First-principles data

## amorphous Ge10Sb60Te30
r2SCAN+rVV10 results
remark: a learned potential made the glass
density ρ: 6.010 g cm⁻³
Young's modulus of elasticity: 28.2 GPa
mean coordination number: 2.95
formation energy per atom (E_form): 0.0848 eV atom⁻¹